First-principles data

r²SCAN run on Mn2 Nb1 Si2 Ti1 in Pmn2₁, #31 finished: average formation energy E_f for a vacancy set = 2.40 eV
r²SCAN run on Mn5 Pd2 in Immm, #71 finished: average formation energy E_f for a vacancy set = 1.61 eV
r²SCAN+rVV10 run on Bi2 Rh1 in P2₁/c, #14 finished: average formation energy E_f for a vacancy set = 2.11 eV
r²SCAN run on Ga3 Ge2 Mn5 in Cmcm, #63 finished: average formation energy E_f for a vacancy set = 0.54 eV
r²SCAN run on Si2 Ta1 Zr2 in Cmmm, #65 finished: average formation energy E_f for a vacancy set = 2.92 eV
r²SCAN run on C40 NbSi₂ in P6₂22, #180 finished: average formation energy E_f for a vacancy set = 2.46 eV
r²SCAN run on Zr5Ge3 in I4/mcm finished: average formation energy E_f for a vacancy set = 1.76 eV
GGA-PBEsol run on Ni7 Si1 in Fm3̄m, #225 finished: average formation energy E_f for a vacancy set = 1.59 eV
r²SCAN run on Ti3NbTc4 in I4/mmm finished: average formation energy E_f for a vacancy set = 2.73 eV
r²SCAN run on Co1 Fe1 Mo1 Nb1 Si2 in Pmn2₁, #31 finished: average formation energy E_f for a vacancy set = 1.88 eV
r²SCAN run on HfCoGa5 in P4/mmm finished: average formation energy E_f for a vacancy set = 0.16 eV
r²SCAN run on CsCl-type RhAl finished: average formation energy E_f for a vacancy set = 0.92 eV